First-principles data

When NaCu3S3 in P63/mmc is calculated with r2SCAN, from the optical spectrum, the ħω_p (Drude) is 3.61 eV. We ran r²SCAN on ordered Hf₀.₅Zr₂.₅N₄(10-1) in P2₁/m, no. 11 and found that its IP is 4.97 eV. We ran r²SCAN on D03 LaMg₃(100) and found that its surface energy per unit area is 0.92 J m⁻². When the (001) surface of Pa2Si2O9 in Pmmn is calculated with r²SCAN, the surface energy per unit area is 0.75 J m⁻². In experiments on RbCl (Fm-3m), the shear modulus is 7.4 GPa (polycrystal, 298 K). In experiments on RbCl (cubic, Fm-3m), the Young's modulus is 21 GPa (polycrystal, 293 K). We ran r²SCAN on rubidium chloride in P6₃/mmc, no. 194 and found that its shear modulus μ is 8 GPa and its Young's modulus is 20 GPa. We ran r²SCAN on BaTeF in P4/nmm and found that its lowest principal plasma energy is 0.04 eV, its intermediate principal plasma energy normalized to the largest is 1, its solar absorptivity of a planar surface is 36 %, its daylight transmittance at a film thickness of 10 nm is 94 %, its Q_LSP (−ε′/ε″) at 633 nm is 6.24 and its reflectance at 633 nm is 68 %. When magnesium orthotellurate in R3, no. 146 is calculated with HSE06, the calculated VBM–CBM gap is 5.12 eV. When GaSbO4 in Cmmm (temperature: 300) is calculated with r²SCAN, the r2SCAN BTE lattice thermal conductivity along c at room temperature is 44.62 W/mK.